HfTiSi2 (P21/m, monoclinic), (010) facet, 7.4 Å film; DFT-r2SCAN; mean nearest-neighbour distance: 2.489 Å; slab thickness between the outermost nuclei: 5.737 Å; smallest interatomic separation: 2.365 Å